Calculated properties

rhombohedral HfS<sub>2</sub> (space group R-3m), freestanding sheet, 1L; rVV10; cleavage energy 0.34 J/m²
monoclinic Ga<sub>8</sub>Te<sub>3</sub>Se<sub>5</sub> (space group Cm), freestanding sheet, 1L; PET-OMAD-S+D3(BJ) (machine-learned potential); cleavage energy 0.49 J/m²
monoclinic ZrSSe (space group P2/m), freestanding sheet, layer count 4; PET-OMat-S+D3(BJ) (machine-learned potential); cleavage energy 0.45 J/m²
orthorhombic DySI (space group Pmmn), freestanding sheet, 1L; PET-OMat-S+D3(BJ) (machine-learned potential) (remark: not the ground state); cleavage energy 0.22 J/m²